At the DFT-PBEsol level, a (210)-oriented Nb3B2 surface in P4/mbm shows a WF of 4.45 eV. Measurements on Nb3B2 (P4/mbm) find a work function of 3.37 eV (298 K).